Calculated properties

According to PBE, FeMgPbH6 (No. 216) has a hole conductivity effective mass (directional harmonic mean) of 2.841 m0.

At the PBE level, V2BiTaO10 (No. 6) (on the lattice of TaNbV2O10) shows a hole conductivity effective mass (directional harmonic mean) of 2.140 m0.

At the PBE level, anhydrous magnesium chloride (No. 136) (+2% biaxial strain in the (001) plane) shows a hole conductivity effective mass (directional harmonic mean) of 1.681 m0, a strain energy of 2.678 meV/atom and an average in-plane stress (tensile positive) of 0.942 GPa.

At the LDA level, a 2D form of ordered W0.25Mo0.75O3 (+1% biaxial strain in its plane) shows a hole conductivity effective mass (directional harmonic mean) of 1.220 m0.

At the PBEsol level, SnHf2Pb3O9 (No. 99) shows a hole conductivity effective mass (directional harmonic mean) of 0.725 m0.

According to LDA, B3AlIn2N6 (No. 157) has a hole conductivity effective mass (directional harmonic mean) of 0.688 m0.

According to r2SCAN, TlRbO (No. 129) has a hole conductivity effective mass (directional harmonic mean) of 1.064 m0.

At the AM05 level, Ti2CaBaO6 (No. 123) (remark: doubtful) shows a hole conductivity effective mass (directional harmonic mean) of 1.203 m0.

According to r2SCAN, Al3Y2BN6 (No. 8) has a hole conductivity effective mass (directional harmonic mean) of 1.081 m0.

At the PBEsol level, ZnCdSSe (No. 156) (-0.75% biaxial strain in the (0001) plane) shows a hole conductivity effective mass (directional harmonic mean) of 0.292 m0, a strain energy of 1.065 meV/atom and an average in-plane stress (tensile positive) of -0.802 GPa.

At the revTPSS level, pyrophanite (MnTiO3) (R-3) (remark: doubtful) shows a hole conductivity effective mass (directional harmonic mean) of 3.134 m0.

At the mBJ level, lanthanum scandium oxide (No. 156) shows a hole conductivity effective mass (directional harmonic mean) of 2.362 m0.

At the r2SCAN level, SnTiSr2O6 (No. 87) (remark: doubtful) shows a hole conductivity effective mass (directional harmonic mean) of 1.706 m0.

According to r2SCAN, ordered Mg0.75Zn0.25S (No. 156) has a hole conductivity effective mass (directional harmonic mean) of 0.650 m0.

According to PBEsol, ordered Ga0.25Al0.75N (No. 8) (-1.5% biaxial strain in the (001) plane) has a hole conductivity effective mass (directional harmonic mean) of 0.677 m0, a strain energy of 6.036 meV/atom and an average in-plane stress (tensile positive) of -6.023 GPa.

According to PBEsol, palmierite-type Sr3P2O8 (+2% uniaxial strain along [11-20]) has a hole conductivity effective mass (directional harmonic mean) of 2.063 m0, a strain energy of 1.661 meV/atom and a tension-positive uniaxial stress of 2.126 GPa.

According to LDA, a 2D form of molybdic anhydride (+0.75% biaxial strain in its plane) has a hole conductivity effective mass (directional harmonic mean) of 1.193 m0.

At the PBE level, Au2AsPO8 (No. 5) (remark: doubtful) shows a hole conductivity effective mass (directional harmonic mean) of 2.546 m0.

According to r2SCAN+D3(BJ), Hg3SO6 (No. 152) (+2.4% biaxial strain in the (0001) plane) (remark: doubtful) has a hole conductivity effective mass (directional harmonic mean) of 1.845 m0.

At the GLLB-SC level, SrKCO3F (No. 187) (on the lattice of KCaCO3F) (remark: doubtful) shows a hole conductivity effective mass (directional harmonic mean) of 3.255 m0.

At the SCAN level, MgZnHgTe3 (Imm2) (+1% biaxial strain in the (001) plane) shows a hole conductivity effective mass (directional harmonic mean) of 0.197 m0.

At the PBEsol level, ordered Mg0.4Zn0.6O (No. 44) (remark: doubtful) shows a hole conductivity effective mass (directional harmonic mean) of 0.761 m0.

Measurements on unstrained GaSe (hexagonal, P63/mmc) find a hole mass of 0.2 m_e (along c). At the PBE+D3(BJ) level, beta-GaSe (P63/mmc) (+1.2% biaxial strain in the (0001) plane) shows a hole conductivity effective mass (directional harmonic mean) of 0.171 m0, a strain energy of 2.123 meV/atom and an average in-plane stress (tensile positive) of 1.272 GPa.

At the optB88-vdW level, WZrLi2O6 (No. 146) shows a hole conductivity effective mass (directional harmonic mean) of 2.250 m0.